Q: What does GGA-PBEsol give for RbRhS$_2$ (R$\bar{3}$m) (remark: doubtful: two programs disagree under PBEsol)?
A: The energy of formation is -0.8 eV/atom.

Task: estimate the LAK result for VSn (P6/mmm).
Answer: energy of formation 0.0 eV/atom

Q: What does TM give for LiZrIrGe (F-43m)?
A: The energy of formation is -0.8 eV/atom.

Task: estimate the r2SCAN+rVV10 result for ordered Ta$_{0.75}$Nb$_{0.25}$W (Pmm2) (remark: doubtful: it includes the strain energy of another functional's geometry).
Answer: energy of formation 0.1 eV/atom

Task: estimate the HSE result for SrMg$_2$P$_2$O$_8$ (R$\bar{3}$) (remark: doubtful: it includes the strain energy of another functional's geometry).
Answer: energy of formation -2.9 eV/atom

Q: What does LDA give for AgSn (P21/m)?
A: The energy of formation is 0.0 eV/atom.

Q: What does MACE-MPA-0 (machine-learned potential) give for CsKTl2O2 (Cm)?
A: The energy of formation is -1.0 eV/atom.

Q: What does MACE-MPA-0 (machine-learned potential) give for ordered Ta$_{0.5}$Nb$_{0.5}$C (P$\bar{6}$m2)?
A: The energy of formation is -0.4 eV/atom.

Q: What does OFR2 give for B$_7$PSb$_6$ (I$\bar{4}$m2) (remark: doubtful: it includes the strain energy of another functional's geometry)?
A: The energy of formation is 0.3 eV/atom.

Q: What does PET-OMat-S (machine-learned potential) give for RbZnSb (F$\bar{4}$3m)?
A: The energy of formation is 0.0 eV/atom.

Task: estimate the MS0 result for Ga$_2$Al$_2$BP$_5$ (R3m) (remark: doubtful: it includes the strain energy of another functional's geometry).
Answer: energy of formation -0.4 eV/atom

Task: estimate the MS1 result for SrIr$_3$Ga$_2$ (P6/mmm).
Answer: energy of formation -0.4 eV/atom

Task: estimate the r²SCAN result for ordered Mg$_{0.25}$Zn$_{0.25}$Cd$_{0.5}$Te$_{0.5}$Se$_{0.5}$ (Cm).
Answer: energy of formation -0.8 eV/atom

Task: estimate the GGA-PBEsol result for TiTaNb$_2$ (F$\bar{4}$3m).
Answer: energy of formation 0.0 eV/atom

Task: estimate the PET-OMAD-S (machine-learned potential) result for ordered Nb$_{0.5}$Ta$_{0.5}$Al (Cmmm).
Answer: energy of formation -0.2 eV/atom

Q: What does PET-OMat-S+D3(BJ) (machine-learned potential) give for Al3As2Sb (I-4m2)?
A: The energy of formation is -0.3 eV/atom.

Q: What does SevenNet-0 (machine-learned potential) give for Sc$_2$SiAl (Pmma) (remark: doubtful: it relaxed to a cell whose proportions differ from the given one's by over 8%)?
A: The energy of formation is -0.6 eV/atom.

Q: What does RPA@r2SCAN give for yttrium mononitride (P6$_3$/mmc)?
A: The energy of formation is -1.8 eV/atom.
When YN (cubic, Fm-3m) is measured, the formation enthalpy is -299.2 kJ/mol (298 K).

Q: What does RPA@r2SCAN give for YScTa (I4mm) (remark: doubtful: it includes the strain energy of another functional's geometry)?
A: The energy of formation is 0.3 eV/atom.

Q: What does GGA-PBEsol give for ordered Ba$_{0.25}$Sr$_{0.75}$S (P4/mmm)?
A: The energy of formation is -2.2 eV/atom.

Q: What does GGA-PBEsol give for Pd5Al7 (I4mm)?
A: The energy of formation is -0.7 eV/atom.

Task: estimate the BEEF-vdW result for Mg$_3$Pd$_4$Al$_2$ (P$\bar{3}$m1).
Answer: energy of formation -0.7 eV/atom

Q: What does HSE give for LiPtH (P4/mmm)?
A: The energy of formation is -0.5 eV/atom.

Task: estimate the HSE result for Ti$_3$CoPt$_2$Ge$_3$ (R32).
Answer: energy of formation -0.7 eV/atom

Task: estimate the GGA-PBEsol result for Sr$_2$RuGa (R3m).
Answer: energy of formation -0.2 eV/atom

Q: What does GGA-PBEsol give for Ge2Si3C3 (Pm)?
A: The energy of formation is 0.2 eV/atom.

Task: estimate the rVV10 result for Sn$_6$SiS$_4$O$_4$ (F$\bar{4}$3m).
Answer: energy of formation -1.1 eV/atom

Q: What does TM give for Zr3Sc3Ru2Pt4 (I4/mmm)?
A: The energy of formation is -0.9 eV/atom.

Task: estimate the PET-MAD-S 1.6 (machine-learned potential) result for MgLiTe$_2$ (Amm2).
Answer: energy of formation -0.8 eV/atom

Task: estimate the HSE result for InNi$_2$Sn (P4/mmm).
Answer: energy of formation -0.2 eV/atom

Task: estimate the r²SCAN result for Cu$_8$Ga (I4/mmm).
Answer: energy of formation 0.0 eV/atom

Q: What does LDA give for Hf$_2$Nb$_2$CN$_3$ (Pmmm) (remark: doubtful: it includes the strain energy of another functional's geometry)?
A: The energy of formation is -1.6 eV/atom.